Compound & Symmetry & Theory & Result \\
\hline
CaTi2O10As2 & No. 43 & r²SCAN & density 4.01 g/cm³; cohesive energy 5.46 eV/atom \\
Lu2MnPd2 & Cmce & r²SCAN & density 10.19 g/cm³; cohesive energy 4.69 eV/atom; states at Fermi level 0.549 per eV per atom \\